| crystal | system | functional | mean bond length of W [Å] |
|---|---|---|---|
| Hf0.5Zr0.5O2:Al,W (12.5 and 6.25 cat%, respectively) in the monoclinic P21/c phase | fully relaxed, single Hf13Zr13Al4W2O64 SQS | r2SCAN+rVV10 | 1.922 |